{"compound": "SiO2 (ATO, 310 K, 1 bar)", "system": "Kr containing 20% Xe, depressurized to 0.02 bar", "method": "VASP (rev-vdW-DF2)", "working capacity (WC) [mmol/g]": 0.390}